The band of the rock of CH2 bonded to C and N (mixed with the rock of CH3 bonded to C; the lower in wavenumber of 2 such; one mode per cell) at the reacting site after the step N-H* + Hf(NEtMe)4 → N-Hf(NEtMe)3* + HNEtMe on α-cristobalite SiO2(101) surface with 4.9 NH2/nm² (simulation cell of 1.6 nm²) was studied in r2SCAN+rVV10 (remark: one of several forms of this termination; the product may have lower forms), where its share of the named motion in the band equals 44 %.
Within PBEsol (partly with r2SCAN force constants) + T-matrix and Boltzmann transport, an Y-for-In substitution (Y(In)) in ZnInGaO4 (indium gallium zinc oxide) (space group #160) (ordered model, q = 0, defect density 1e20 cm⁻³, orientational average) (remark: the same calculation in r2SCAN missed its lab check; the real, disordered material conducts heat much less well; probably a little high, from the phonon mesh) is found to have a reduction of the lattice thermal conductivity at 300 K of 2.6 % and an added thermal resistivity at 300 K of 1.1 m K/kW.
Within rev-vdW-DF2, an ordered monolayer of the thiol C4H10S (R-SH → RS* + H*, R = butyl, H* on a surface anion) on bare monoclinic ZrO2(-111) substrate (1-molecule cell, 2.25 molecules/nm²) (remark: this kind of calculation missed its lab check; such changes were mostly too negative) is found to have a change in work function on coating (the step in the vacuum level, with no band bending) of -0.63 eV.
Within r2SCAN+rVV10, WOCl4 on the Si(100)-(2×1):H surface, one H on every dimer atom (molecular adsorption, coverage 0.85 nm⁻²) (remark: not checked against measurements; the gap nearly closes, so it's sensitive to the cell and method) is found to have an adsorption energy (negative if bound) of -0.68 eV.
an isolated neutral V–La atom pair (most stable electronic state found, E = 0 for the dissociated atoms) was studied in scalar-relativistic PBE0 (remark: not checked against measurements), where its interaction energy (0.7 Å apart) equals 624.0 eV, its interaction energy (0.8 Å apart) equals 388.7 eV, its interaction energy (0.9 Å apart) equals 243.5 eV, its interaction energy (1 Å apart) equals 150.4 eV, its interaction energy (1.1 Å apart) equals 95.28 eV and its interaction energy (1.2 Å apart) equals 61.10 eV.
An O atom (bonded to 4 In; 2.87 Å from the defect) at an O vacancy holding two H (charge +2; as one H on metal and a hydroxyl; the missing O was bonded to 3 In and 1 Ga; nearest metals Ga at 1.8 Å, In at 2.3 Å, In at 2.3 Å, In at 2.3 Å and In at 3.5 Å) in amorphous oxide with a metal composition of In:Ga:Zn = 5:1:3 was studied in LAK on r2SCAN geometries (remark: such values missed their lab check; a learned potential made the glass), where its quadrupole coupling C_Q of ¹⁷O equals 2.11 MHz.
Within PBEsol on rescaled r2SCAN geometries, Mo (space group Im-3m) (remark: not checked against measurements) is found to have a bulk ballistic conductance per area at 300 K (along [100]) of 1.31 ×10¹⁵ S/m².
Within rev-vdW-DF2, Br atom transfer from adsorbed SiBrI2 to the Si-terminated (112) surface of tetragonal MoSi2, leaving SiI2* (remark: the surface itself rearranges) is found to have a Br-Si distance in the transition state (breaking bond) of 2.58 Å, a magnitude of the transition state's imaginary frequency (rigid slab) of 24 cm-1, a net Bader charge on the adsorbate in the transition state of -0.41 e and a zero-point correction to the forward barrier of -0.02 eV.